| compound | symmetry | system | functional | density of states within about 0.2 eV of the Fermi energy [states/eV per atom] |
|---|---|---|---|---|
| (110) TiTaWAl surface | P4mm, tetragonal | 11.5 Å film | DFT-PBEsol | 0.781 |